DFT results

Task: estimate the r2SCAN result for MgRhSb (F-43m, cubic).
Answer: magnetization M 0.00 Bohr magnetons per atom

Task: estimate the r2SCAN result for AgBiNa (P6₃/mmc, hexagonal).
Answer: magnetization M 0.00 Bohr magnetons per atom

Q: What does r2SCAN give for HgPb3Sn2 (P-62m)?
A: The magnetization M is 0.00 Bohr magnetons per atom.

Task: estimate the r2SCAN result for FH₃O₇Sc₄ (Pm, monoclinic).
Answer: magnetization M 0.00 Bohr magnetons per atom

Task: estimate the HSE06+D3 result for B₄CCl₆O (R3m, rhombohedral).
Answer: magnetization M 0.00 Bohr magnetons per atom

Task: estimate the r2SCAN+rVV10 result for FeGaIn₂Se₄ (P1, triclinic).
Answer: magnetization M 0.00 Bohr magnetons per atom

Q: What does PBEsol give for NaBa2Tl9 (P4/mmm)?
A: The magnetization M is 0.00 Bohr magnetons per atom.

Task: estimate the r2SCAN+rVV10 result for NaWO₃(OH)·H₂O (P2₁, monoclinic).
Answer: magnetization M 0.00 Bohr magnetons per atom

Q: What does r2SCAN give for Bi₂CaLi (Fm-3m, cubic)?
A: The magnetization M is 0.00 Bohr magnetons per atom.

Q: What does r2SCAN give for BaLaO₉RbTi₃ (Pmn2₁, orthorhombic)?
A: The magnetization M is 0.00 Bohr magnetons per atom.

Q: What does r2SCAN give for CLu₃Sb (Pm-3m, cubic)?
A: The magnetization M is 0.00 Bohr magnetons per atom.

Task: estimate the rev-vdW-DF2 result for HfSiTe (P4/nmm, tetragonal).
Answer: magnetization M 0.00 Bohr magnetons per atom

Q: What does r2SCAN give for B₂BeSe₄ (P4₂/m, tetragonal)?
A: The magnetization M is 0.00 Bohr magnetons per atom.

Task: estimate the r2SCAN result for CrB-type CoTh.
Answer: magnetization M 0.00 Bohr magnetons per atom

Q: What does r2SCAN give for Pt3Al5Si (P3m1)?
A: The magnetization M is 0.00 Bohr magnetons per atom.

Task: estimate the r2SCAN+rVV10 result for AlAuGeTe₃ (R3m, rhombohedral).
Answer: magnetization M 0.00 Bohr magnetons per atom

Q: What does r2SCAN give for HoMgO3 (Pnma) (remark: 4f moments left out)?
A: The magnetization M is 0.20 Bohr magnetons per atom.

Task: estimate the r2SCAN+rVV10 result for AgCsI₂ (Cmcm, orthorhombic).
Answer: magnetization M 0.00 Bohr magnetons per atom

Task: estimate the r2SCAN result for KLiGeS2 (P21/m).
Answer: magnetization M 0.00 Bohr magnetons per atom

Q: What does r2SCAN give for NaNbO₂ (P6₃/mmc, hexagonal)?
A: The magnetization M is 0.00 Bohr magnetons per atom.

Q: What does r2SCAN give for PtSe₂Y₂ (P-3m1, trigonal)?
A: The magnetization M is 0.00 Bohr magnetons per atom.

Task: estimate the r2SCAN result for ReSbO6 (R-3).
Answer: magnetization M 0.00 Bohr magnetons per atom

Q: What does r2SCAN give for B₇Mo₂ (P-3m1, trigonal)?
A: The magnetization M is 0.00 Bohr magnetons per atom.

Q: What does PBEsol give for AsGaNi₄Pt (P4/mmm, tetragonal)?
A: The magnetization M is 0.00 Bohr magnetons per atom.

Q: What does r2SCAN give for Ca₃Cu₄Ge (I4/mcm, tetragonal)?
A: The magnetization M is 0.00 Bohr magnetons per atom.

Task: estimate the r2SCAN result for ZrNbTlC (P63mc).
Answer: magnetization M 0.00 Bohr magnetons per atom

Q: What does r2SCAN give for AlCuLi₂ (F-43m, cubic)?
A: The magnetization M is 0.00 Bohr magnetons per atom.

Q: What does r2SCAN give for PbRh₃ (Pm-3m, cubic)?
A: The magnetization M is 0.00 Bohr magnetons per atom.

Task: estimate the r2SCAN result for AgAlO₄Zn₂ (I-42m, tetragonal).
Answer: magnetization M 0.00 Bohr magnetons per atom

Q: What does r2SCAN give for Cd₂O₆SeTa₂ (Fd-3m, cubic)?
A: The magnetization M is 0.00 Bohr magnetons per atom.

Q: What does r2SCAN give for AsCdLiS₃ (Cc, monoclinic)?
A: The magnetization M is 0.00 Bohr magnetons per atom.

Q: What does PBEsol give for AsSr₂ (I4/mmm, tetragonal)?
A: The magnetization M is 0.00 Bohr magnetons per atom.